Within r²SCAN, K3Tl(TeO3)2 (space group P-3) is found to have a B_0 of 27 GPa.
Within the study of a defect (r²SCAN, against HSE06's band edges), the point defect Be(Sc) in Sc2S3 (space group #70) is found to have an energy of formation of the defect with the Fermi energy at the gap centre, in the growth limit that favours it of 1.43 eV.
Within r²SCAN+D4, HgAgBr3 (0 6 1) (space group #36) (remark: perhaps lowered by a distortion) is found to have a surface formation energy of 0.18 J/m^2.
AlCoSc (space group #63) was studied in r²SCAN, where its computed VBM–CBM gap equals 0.00 eV.